Computed values

Task: estimate the DFT (r2SCAN) result for orthorhombic AlMg14Zn (Amm2).
Answer: electrons per atom (filled shells, Zn 3d) 10, band centre from the Fermi level (filled shells, Zn 3d) -7.45 eV, electrons per atom (filled shells, Al 3p) 3.5 and band centre from the Fermi level (filled shells, Al 3p) -2.75 eV

Q: What does DFT (r2SCAN) give for (NH4)3Al2(PO4)3 (C2/c)?
A: The electrons per atom (filled shells, P 3p) is 1.1, the band centre from the valence band top (filled shells, P 3p) is -4.99 eV, the electrons per atom (filled shells, O 2p) is 5.1 and the band centre from the valence band top (filled shells, O 2p) is -2.66 eV.

Q: What does DFT (r2SCAN) give for hexagonal As2O6Pb (P63/mcm)?
A: The electrons per atom (filled shells, Pb 6s) is 1.9, the band centre from the valence band top (filled shells, Pb 6s) is -5.13 eV, the electrons per atom (filled shells, Pb 6p) is 0.8, the band centre from the valence band top (filled shells, Pb 6p) is -3.78 eV, the electrons per atom (filled shells, As 4s) is 0.7 and the band centre from the valence band top (filled shells, As 4s) is -10.25 eV.

Task: estimate the DFT (r2SCAN) result for monoclinic Au6BiGe2 (C2/m).
Answer: electrons per atom (filled shells, Bi 6s) 2.0, band centre from the Fermi level (filled shells, Bi 6s) -11.01 eV, electrons per atom (filled shells, Bi 6p) 3.1 and band centre from the Fermi level (filled shells, Bi 6p) -3.35 eV

Q: What does DFT (r2SCAN) give for tetragonal FeLa2SnY (P4/mmm)?
A: The electrons per atom (filled shells, Fe 3d) is 7.0, the band centre from the Fermi level (filled shells, Fe 3d) is -1.67 eV, the electrons per atom (filled shells, Sn 5s) is 1.4, the band centre from the Fermi level (filled shells, Sn 5s) is -6.76 eV, the electrons per atom (filled shells, Sn 5p) is 3.2 and the band centre from the Fermi level (filled shells, Sn 5p) is -1.43 eV.

Task: estimate the DFT (r2SCAN) result for gamma-Ir2Zn11.
Answer: electrons per atom (filled shells, Ir 5d) 8.6, band centre from the Fermi level (filled shells, Ir 5d) -2.75 eV, electrons per atom (filled shells, Zn 3d) 10 and band centre from the Fermi level (filled shells, Zn 3d) -7.55 eV

Q: What does DFT (r2SCAN) give for tetragonal AuCuZn2 (I-4m2)?
A: The electrons per atom (filled shells, Cu 3d) is 9.8, the band centre from the Fermi level (filled shells, Cu 3d) is -3.02 eV, the electrons per atom (filled shells, Au 5d) is 9.8, the band centre from the Fermi level (filled shells, Au 5d) is -5.42 eV, the electrons per atom (filled shells, Zn 3d) is 10 and the band centre from the Fermi level (filled shells, Zn 3d) is -7.78 eV.

Q: What does DFT (r2SCAN) give for tetragonal O6PtScTa (P42nm)?
A: The electrons per atom (filled shells, Pt 5d) is 7.6, the band centre from the valence band top (filled shells, Pt 5d) is -3.69 eV, the electrons per atom (filled shells, Sc 3d) is 1.1, the band centre from the valence band top (filled shells, Sc 3d) is -3.70 eV, the electrons per atom (filled shells, Ta 5d) is 2.3 and the band centre from the valence band top (filled shells, Ta 5d) is -4.57 eV.

Q: What does DFT (r2SCAN) give for orthorhombic Cl3Eu3LiO4Si (Pmna)?
A: The electrons per atom (filled shells, Eu 5d) is 0.8, the band centre from the valence band top (filled shells, Eu 5d) is -6.39 eV, the electrons per atom (filled shells, Eu 4f) is 7.0, the band centre from the valence band top (filled shells, Eu 4f) is -0.16 eV, the electrons per atom (filled shells, Si 3p) is 0.9 and the band centre from the valence band top (filled shells, Si 3p) is -7.71 eV.

Q: What does DFT (r2SCAN) give for monoclinic F6KRb2Yb (P21/c)?
A: The electrons per atom (filled shells, Rb 4p) is 5.9, the band centre from the valence band top (filled shells, Rb 4p) is -8.96 eV, the electrons per atom (filled shells, K 3p) is 6.0, the band centre from the valence band top (filled shells, K 3p) is -11.15 eV, the electrons per atom (filled shells, Yb 5d) is 1.0 and the band centre from the valence band top (filled shells, Yb 5d) is -3.39 eV.

Task: estimate the DFT (r2SCAN) result for VRu2Ir (P1).
Answer: electrons per atom (filled shells, V 3d) 3.8, band centre from the Fermi level (filled shells, V 3d) -2.22 eV, electrons per atom (filled shells, Ru 4d) 7.2, band centre from the Fermi level (filled shells, Ru 4d) -3.01 eV, electrons per atom (filled shells, Ir 5d) 7.8 and band centre from the Fermi level (filled shells, Ir 5d) -3.89 eV

Q: What does DFT (r2SCAN) give for monoclinic Au3Pd4Sn2 (C2/m)?
A: The electrons per atom (filled shells, Sn 5p) is 2.7 and the band centre from the Fermi level (filled shells, Sn 5p) is -4.29 eV.